Simulation summary

TiN(111)/orthorhombic Hf0.5Zr0.5O2/TiN(111) stack, O atom (bonded to 2 Zr at 1.99 to 2.15 Å and 1 Ti at 2.09 Å; 3.0 Å from the defect's centre; 1.9 Å into the orthorhombic Hf0.5Zr0.5O2 from the electrode's outer plane that the polarization points towards) at interstitial H (1.8 Å into the orthorhombic Hf0.5Zr0.5O2 from the electrode's outer plane that the polarization points towards) in a stack
functional: r²SCAN ΔSCF
remark: atoms' shifts narrowly missed their lab check; one small model of the interface; the stack's own moments are left out
ΔBE (O 1s, same atom, with defect minus without): -0.56 eV

F loss from SiF4* to give SiF3* and F* on the Si-terminated (210) facet of HfSi (axis convention b < c < a)
functional: r²SCAN+rVV10//rev-vdW-DF2
remark: the same calculation in rev-vdW-DF2 missed its lab check; DFT didn't follow the whole path
activation energy from the adsorbed reactant: 0.16 eV
transition-state energy referenced to the vapour-phase reactant: -0.33 eV